We ran HSE06 with spin-orbit coupling on InSnSeCl (Pmn21) and found that its calculated band gap is 1.11 eV.
When rock-salt NaBr (Fm-3m, cubic) (temperature: 300) is calculated with Boltzmann equation in PET-MAD, on a structure that the potential relaxed and DFT didn't, the share of the lattice thermal conductivity that is tunnelling between modes at 300 K by the Boltzmann equation in a learned potential is 3 %, the share of the heat-carrying phonons' scattering that is by four-phonon collisions at 300 K by the Boltzmann equation in a learned potential is 30 % and the free path beyond which half of the heat is carried at 300 K by the Boltzmann equation in a learned potential is 24.0 nm.
We ran r²SCAN on MgTlSb (P-62m, hexagonal) and found that its volume is 28.4 Å³ per atom.
We ran HSE06 on Cs2PbS3 (Cmcm, orthorhombic) and found that its calculated least direct gap is 1.31 eV.
When KTl2InF6 (Fm-3m, cubic) is calculated with HSE06, the net magnetic moment is 0.00 μB per atom.
When NaTlPtS2 (Cmc21, orthorhombic) is calculated with PBE, the volume is 23.3 Å³ per atom.
We ran strained cells' levels (r²SCAN, without spin-orbit coupling) on LiSrN (P42/mmc) (temperature: 300, bands: hse06, carriers: holes, doping: 19) and found that its holes' deformation potential is 1.5 eV.
When InNbS2 (P63/mmc, hexagonal) is calculated with r²SCAN, the density is 5.38 g/cm³, the energy above competing phases is 5 meV/atom and the states at Fermi level is 0.42 per eV per atom.
When AuICl2 (C2/m, monoclinic) is calculated with rev-vdW-DF2, the calculated band gap is 0.78 eV.
When Hf2SbN2 (P-3m1) (wavelength: 633, thickness: 10) is calculated with r²SCAN, for the best-conducting or the mean polarisation, the energy of the lowest plasmon for the best-conducting or the mean polarisation is 15.97 eV and the photon energy at which transitions between bands give an ε2 of 1 for the best-conducting or the mean polarisation is 0.82 eV.
We ran phonons alone in PBEsol, at 300 K on SrGaAl (P-6m2) and found that its mean free path of electrons at 300 K is 6.6 nm.
When SiSe2 (P21/c) is calculated with r²SCAN+rVV10, averaged at 300 K, the mean hole mass is 1.55 mₑ.
When Li6CuSi2 (R-3m, rhombohedral) is calculated with r²SCAN, the net magnetic moment is 0.00 μB per atom.
When LiSbN2 (Pmc21, orthorhombic) is calculated with HSE06, the calculated band gap is 2.23 eV.
When ScTiMo2C4 (P-3m1, trigonal) is calculated with r²SCAN, the density is 6.54 g/cm³, the energy above competing phases is 10 meV/atom, the cohesive energy is 6.84 eV/atom and the states at Fermi level is 0.56 per eV per atom.
When S3O8 (P1, triclinic) is calculated with r²SCAN, the volume is 15.8 Å³ per atom.